When the [Co(NO3)3(H2O)3]⁻ anion in water (octahedral, quartet, ligand bound by 3 O; ligand, in any protonation state: nitrate) is calculated with ωB97M-V/SMD//B3LYP-D4 with no outer waters, the minimum WBI(Co–O, ligand) is 0.15, the highest Co–O Wiberg bond index to the ligand is 0.16, the lowest Co–H2O bond order (Wiberg) is 0.16 and the maximum Co–OH₂ Wiberg bond index is 0.17.